Computed values

With r2SCAN on HSE06 geometries, we obtain for a pair made of an interstitial N atom and an interstitial H atom in 4H-SiC (4H phase, +1 charge state, spin-1/2 state, near-Cs symmetry) a combined contribution of all carbon atoms to the net spin magnetisation of 0.40 electrons, a combined contribution of all hydrogen atoms to the net spin magnetisation of 0.01 electrons, a combined contribution of all nitrogen atoms to the net spin magnetisation of 0.43 electrons and a combined contribution of all silicon atoms to the net spin magnetisation of 0.16 electrons.
With r2SCAN on HSE06 geometries, we obtain for interstitial C in α-quartz SiO2 (P3221) (charge -1, spin 1/2, about C1 symmetry) a combined contribution of all carbon atoms to the net spin magnetisation of 0.61 electrons, a combined contribution of all oxygen atoms to the net spin magnetisation of 0.30 electrons and a combined contribution of all silicon atoms to the net spin magnetisation of 0.08 electrons.
Calculations on a C-for-O substitution in MgO (q = +3, S = 1/2, approximate Cs symmetry) with PBEsol on HSE06 geometries (remark: this charge is never the stable one) yield a combined contribution of all carbon atoms to the net spin magnetisation of 0.57 electrons, a combined contribution of all magnesium atoms to the net spin magnetisation of 0.12 electrons and a combined contribution of all oxygen atoms to the net spin magnetisation of 0.31 electrons.
With DFT-HSE06, we obtain for a pair made of an interstitial N atom and C at a substitutional site in Si (defect charge 0, electron spin 1/2, point symmetry ~C1) a combined contribution of all carbon atoms to the net spin magnetisation of 0.03 electrons, a combined contribution of all nitrogen atoms to the net spin magnetisation of 0.02 electrons and a combined contribution of all silicon atoms to the net spin magnetisation of 0.94 electrons.
With DFT-HSE06, we obtain for a pair made of an O vacancy and a C-for-O substitution in baddeleyite-type HfO₂ (q = +1, S = 1/2, 4-fold and 3-fold coordinated O sites with mean Hf–O distances of 2.20 and 2.08 Å, approximate C1 symmetry) (remark: this charge is never the stable one) a combined contribution of all carbon atoms to the net spin magnetisation of 0.69 electrons, a combined contribution of all hafnium atoms to the net spin magnetisation of 0.11 electrons and a combined contribution of all oxygen atoms to the net spin magnetisation of 0.20 electrons.
With r2SCAN on HSE06 geometries, we obtain for a pair made of an interstitial H atom and a C-for-Si substitution in β-Si₃N₄ (q = 0, S = 1/2, approximate Cs symmetry) (remark: this charge is never the stable one) a combined contribution of all carbon atoms to the net spin magnetisation of 0.62 electrons, a combined contribution of all hydrogen atoms to the net spin magnetisation of 0.01 electrons, a combined contribution of all nitrogen atoms to the net spin magnetisation of 0.26 electrons and a combined contribution of all silicon atoms to the net spin magnetisation of 0.10 electrons.